Calculated properties

r²SCAN with semicore states gives an O atom (bonded to 3 In and 1 Zn at 2.06 to 2.41 Å) in InGaZnO4 with an amorphous structure (quenched, defect-free, sample ID 1) (remark: such values missed their lab check; a learned potential made the glass; the sign means little, as η is near 1) a NQCC C_Q for ¹⁷O of -2.10 MHz.